According to SCAN, the Bi(Te) defect in tetragonal Pb₄Se₃Te (P4/mmm) (1-in-4 replacement) (remark: doubtful) has a net spin moment of the cell of 0.381 μB and a largest spin moment on one atom of 0.074 μB.

At the v2-sregTM level, the (001) surface of Ta2Al (I41/amd) (19.4 Å film) shows a density of states within about 0.2 eV of the Fermi level of 0.541 states/eV per atom.

According to HSE06+D3, a two-dimensional crystal of monoclinic AuPS₂ (Pm) (number of layers: 2) (remark: doubtful) has an ionization potential of 5.1 eV.

At the HSE level, a film with its surfaces parallel to the (100) planes of Fe₂CaSiP (thickness ~8 Å, Y replacing the outermost Ca atoms) (remark: doubtful: the cells may differ in a second way, such as a distortion that only some of them made, so their differences needn't come from the stated change) shows a net magnetic moment of 0.9 μB per atom.

At the GGA-PBEsol level, monoclinic SnPd₄Ni₂Sr₂ (C2) shows a longitudinal speed of sound in a polycrystal of 4.132 km/s, a transverse speed of sound in a polycrystal of 1.923 km/s and an elastic Debye temperature of 243.6 K.

According to LDA, orthorhombic Pb₅S₂SeTe₂ (Imm2) (remark: doubtful: the gap is so narrow that the bands may be inverted) has a hole mass (harmonic mean over directions) of 0.116 m_e.

At the r²SCAN level, cubic SiN₂ (Pa-3) shows an onset of strong absorption (10 per μm) of 6.674 eV, a reflectance at 589 nm of 15.29 %, a refractive index at 589 nm of 2.284, an extinction coefficient at 589 nm of 0.000, a refractive index at 193 nm of 2.874 and an extinction coefficient at 193 nm of 0.009.

According to r²SCAN, the (110) facet of cubic Mo₃Ti (Fm-3m) (slab thickness = 4.4 Å) has a mean distance to the nearest neighbour of 2.559 Å, a distance between the film's outermost nuclei of 2.390 Å and a shortest distance between two atoms of 2.513 Å.

According to HISS, the (001) facet of orthorhombic CuKS (Pnma) (slab thickness = 15.5 Å) (remark: doubtful: it includes the strain energy of another functional's geometry) has a surface energy of 0.4 J/m².

According to r²SCAN, InBi (P4/nmm) (remark: doubtful: it relaxed to a cell whose proportions differ from the given one's by over 8%) has a density of states within about 0.4 eV of the Fermi level of 0.286 states/eV per atom.

At the WC level, monoclinic Lu₃Y₂LaN₆ (C2/m) shows a computed band gap of 0.0 eV.

At the r²SCAN+D4+SOC level, hexagonal AuAgK₂Te₂ (P-6m2) (remark: doubtful: it includes the strain energy of another functional's geometry) shows a formation energy of -0.7 eV per atom.

According to r²SCAN, ScAg5 (Amm2) has a volume of 18 Å³ per atom.

At the HSE level, monoclinic Co₈BC₃ (C2/m) (remark: doubtful) shows a formation energy of 0.3 eV per atom.

At the GGA-PBEsol level, the neutral V(N) defect (site 4 of 4) in rhombohedral Sn₃Ge₂SiN₈ (R3m) (56-atom simulation cell) (remark: doubtful: the moment doesn't fit the electron count, so bands are partly filled on this k-mesh) shows a net spin moment of the cell of 0.750 μB and a largest spin moment on one atom of 0.077 μB.

At the LAK level, a neutral Si-on-Cl antisite (site 1 of 2) in SiCl2 (Pnma) (24-atom cell) shows a net spin moment of the cell of 1 μB and a largest spin moment on one atom of 0.272 μB.